Relaxed structures from a DFT study of these cases:
- (ethylcyclopentadienyl)(pyrrolyl)ruthenium adsorbed on a full inhibitor layer of acetylacetone (enol) (bound by Hacac → C5H7O2* + ½ H2; 3.4 per nm²) on bare TiN(100)
- the reaction Ru(EtCp)(NC4H4) → C11H12NRu* + H* (by C-H scission, on the surface's metal atoms; Ru(EtCp)(NC4H4) = (ethylcyclopentadienyl)(pyrrolyl)ruthenium) at a full inhibitor layer of acetylacetone (enol) (bound by Hacac → C5H7O2* + ½ H2; 3.4 per nm²) on bare TiN(100)
- the reaction Ru(EtCp)(NC4H4) → Ru(EtCp)* + NC4H4* (Ru(EtCp)(NC4H4) = (ethylcyclopentadienyl)(pyrrolyl)ruthenium) at a full inhibitor layer of acetylacetone (enol) (bound by Hacac → C5H7O2* + ½ H2; 3.4 per nm²) on bare TiN(100)
- the reaction [C5H7O2]* + Ru(EtCp)(NC4H4) → EtCp* + [C5H7O2]Ru(NC4H4)* (Ru(EtCp)(NC4H4) = (ethylcyclopentadienyl)(pyrrolyl)ruthenium) at a full inhibitor layer of acetylacetone (enol) (bound by Hacac → C5H7O2* + ½ H2; 3.4 per nm²) on bare TiN(100)
- (ethylcyclopentadienyl)(pyrrolyl)ruthenium adsorbed on a full inhibitor layer of acetylacetone (enol) (bound by Hacac → C5H7O2* + ½ H2; 3.4 per nm²), less one molecule per cell, on bare TiN(100)

They can include metastable forms and reference structures, such as a clean host or a free molecule. Learned potentials proposed many of the starting structures, and made any amorphous part.

A slab (C36H48N81O10RuTi80), relaxed in r2SCAN+rVV10 with the first 80 atoms held:
256
Lattice="13.3585 0 0 0 13.3585 0 0 0 30" pbc="T T F"
N 0 0 6
N 6.679 0 6
Ti 4.676 0.668 6
Ti 11.355 0.668 6
N 2.672 1.336 6
N 9.351 1.336 6
Ti 0.668 2.004 6
Ti 7.347 2.004 6
N 5.343 2.672 6
N 12.023 2.672 6
Ti 3.34 3.34 6
Ti 10.019 3.34 6
N 1.336 4.008 6
N 8.015 4.008 6
Ti 6.011 4.676 6
Ti 12.691 4.676 6
N 4.008 5.343 6
N 10.687 5.343 6
Ti 2.004 6.011 6
Ti 8.683 6.011 6
N 0 6.679 6
N 6.679 6.679 6
Ti 4.676 7.347 6
Ti 11.355 7.347 6
N 2.672 8.015 6
N 9.351 8.015 6
Ti 0.668 8.683 6
Ti 7.347 8.683 6
N 5.343 9.351 6
N 12.023 9.351 6
Ti 3.34 10.019 6
Ti 10.019 10.019 6
N 1.336 10.687 6
N 8.015 10.687 6
Ti 6.011 11.355 6
Ti 12.691 11.355 6
N 4.008 12.023 6
N 10.687 12.023 6
Ti 2.004 12.691 6
Ti 8.683 12.691 6
Ti 0 0 8.112
Ti 6.679 0 8.112
N 4.676 0.668 8.112
N 11.355 0.668 8.112
Ti 2.672 1.336 8.112
Ti 9.351 1.336 8.112
N 0.668 2.004 8.112
N 7.347 2.004 8.112
Ti 5.343 2.672 8.112
Ti 12.023 2.672 8.112
N 3.34 3.34 8.112
N 10.019 3.34 8.112
Ti 1.336 4.008 8.112
Ti 8.015 4.008 8.112
N 6.011 4.676 8.112
N 12.691 4.676 8.112
Ti 4.008 5.343 8.112
Ti 10.687 5.343 8.112
N 2.004 6.011 8.112
N 8.683 6.011 8.112
Ti 0 6.679 8.112
Ti 6.679 6.679 8.112
N 4.676 7.347 8.112
N 11.355 7.347 8.112
Ti 2.672 8.015 8.112
Ti 9.351 8.015 8.112
N 0.668 8.683 8.112
N 7.347 8.683 8.112
Ti 5.343 9.351 8.112
Ti 12.023 9.351 8.112
N 3.34 10.019 8.112
N 10.019 10.019 8.112
Ti 1.336 10.687 8.112
Ti 8.015 10.687 8.112
N 6.011 11.355 8.112
N 12.691 11.355 8.112
Ti 4.008 12.023 8.112
Ti 10.687 12.023 8.112
N 2.004 12.691 8.112
N 8.683 12.691 8.112
N 0.001 0.001 10.242
N 6.677 0.006 10.239
Ti 4.643 0.664 10.225
Ti 11.321 0.65 10.227
Ti 0.695 2.006 10.228
Ti 7.372 2.013 10.231
N 5.342 2.676 10.238
N 12.019 2.667 10.241
Ti 3.312 3.332 10.242
Ti 9.989 3.326 10.246
Ti 6.044 4.696 10.223
Ti 12.721 4.68 10.218
N 4.006 5.341 10.245
N 10.688 5.336 10.244
Ti 1.975 6.021 10.228
Ti 8.658 5.999 10.208
Ti 11.381 7.339 10.225
Ti 4.671 7.352 10.231
N 9.361 8.015 10.231
Ti 0.693 8.674 10.227
Ti 7.342 8.655 10.199
N 12.031 9.349 10.237
N 5.338 9.353 10.237
Ti 3.318 10.03 10.23
Ti 10.028 10.049 10.209
N 8.011 10.69 10.234
Ti 12.702 11.348 10.226
Ti 5.99 11.36 10.221
Ti 2.029 12.684 10.232
Ti 8.71 12.713 10.22
N 2.671 1.334 10.272
N 9.351 1.339 10.275
N 1.335 4.009 10.263
N 8.014 4.006 10.262
N 6.673 6.682 10.261
N 13.357 6.682 10.26
N 2.678 8.014 10.265
N 1.335 10.687 10.267
N 4.009 12.02 10.26
N 10.696 12.022 10.255
Ti 5.333 2.671 12.218
Ti 12.006 2.665 12.218
Ti 10.691 5.348 12.225
Ti 4.006 5.358 12.224
Ti 9.357 8.023 12.204
Ti 5.349 9.35 12.22
Ti 12.023 9.351 12.221
Ti 8.024 10.688 12.207
Ti -0.001 13.345 12.217
Ti 6.676 13.351 12.213
N 4.698 0.676 12.331
N 11.372 0.67 12.34
N 0.65 1.99 12.331
N 7.33 1.996 12.333
N 5.985 4.685 12.315
N 12.661 4.67 12.304
N 2.017 6.002 12.306
N 8.711 6.024 12.307
N 4.685 7.346 12.34
N 0.656 8.687 12.296
N 7.363 8.712 12.31
N 3.357 10.011 12.309
N 10.014 9.996 12.341
N 12.696 11.35 12.322
N 1.989 12.693 12.313
N 8.664 12.675 12.326
Ti 2.67 1.327 12.429
N 3.353 3.353 12.378
N 10.031 3.351 12.389
Ti 1.337 3.997 12.397
Ti 8.021 4.006 12.389
Ti 0.004 6.675 12.403
Ti 6.701 6.697 12.44
N 11.333 7.353 12.355
Ti 2.668 8.022 12.425
Ti 1.342 10.682 12.44
N 6.038 11.346 12.352
Ti 4.003 12.023 12.402
Ti 10.685 12.015 12.401
Ti 9.35 1.318 12.452
O 2.731 1.267 14.447
O 1.014 4.106 14.374
O 7.701 4.21 14.388
O 13.299 6.747 14.384
O 6.861 6.886 14.355
O 2.587 8.017 14.365
O 1.381 10.65 14.399
O 10.718 11.963 14.355
O 4.05 12.065 14.366
O 9.338 1.196 14.468
H 5.069 2.808 14.662
H 12.048 2.302 14.821
H 6.655 1.992 14.858
H 9.232 6.099 14.867
C 6.678 4.122 15.131
H 0.355 1.798 15.168
C 6.011 2.784 15.235
C 0.053 3.928 15.187
H 7.973 8.683 15.223
C 12.939 2.517 15.433
H 4.754 8.024 15.355
H 9.648 9.082 15.439
C 12.823 6.329 15.484
C 6.299 6.582 15.497
C 4.474 12.444 15.498
C 3.266 1.282 15.598
C 2.354 8.102 15.61
C 1.585 10.495 15.643
H 6.082 11.056 15.56
C 10.831 12.179 15.599
C 9.505 0.955 15.703
C 6.056 5.203 15.82
H 12.403 10.758 15.799
H 2.872 3.362 15.914
C 12.767 4.978 15.852
H 3.24 6.188 15.938
C 9.313 6.249 15.935
H 11.605 8.023 15.876
C 8.743 8.794 15.994
H 0.715 12.417 16.027
C 4.139 0.302 16.1
C 5.502 7.709 16.09
H 8.529 2.793 16.23
C 1.978 9.292 16.248
C 5.321 11.45 16.238
H 5.699 2.557 16.254
H 6.158 8.562 16.258
C 10.274 13.275 16.257
H 5.193 4.96 16.435
C 2.515 6.845 16.417
C 12.317 7.391 16.411
C 11.559 11.124 16.383
C 2.906 2.438 16.495
H 12.61 2.374 16.465
H 1.57 6.298 16.451
H 10.898 10.273 16.55
H 4.693 10.602 16.532
H 8.282 10.857 16.471
C 1.364 11.696 16.525
C 9.001 7.465 16.631
C 8.781 1.84 16.684
H 9.915 4.234 16.676
H 12.166 4.73 16.716
H 13.158 8.035 16.683
H 2.318 12.192 16.716
H 1.901 2.284 16.897
C 9.63 5.249 16.898
H 7.847 1.351 16.984
H 5.031 7.438 17.029
C 8.386 9.898 16.981
H 4.533 0.472 17.095
H 5.797 11.868 17.124
Ru 7.631 5.868 17.206
H 3.59 2.54 17.337
H 11.852 6.988 17.307
H 1.968 9.275 17.332
H 10.374 13.287 17.336
H 2.82 7.05 17.444
H 11.898 11.486 17.352
H 7.449 9.681 17.499
H 0.941 11.413 17.488
H 9.362 1.997 17.594
H 9.159 10.018 17.742
H 6.223 3.721 18.048
C 9.154 7.2 18.039
C 9.558 5.852 18.205
N 6.114 5.777 18.687
C 6.539 4.457 18.775
H 8.967 7.899 18.838
H 9.686 5.348 19.151
C 6.352 6.329 19.905
C 6.993 4.192 20.08
H 6.199 7.388 20.058
H 7.309 3.232 20.462
C 6.858 5.386 20.799
H 7.114 5.555 21.834
